DFT results

GaSb (F-43m), in uniaxial strain normal to (111), lateral lattice held by RPBE (remark: not checked against measurements) -> theoretical strength σth without Poisson contraction (uniaxial strain, first Cauchy stress peak) 7.02 GPa, engineering strain corresponding to the ideal tensile strength 15 %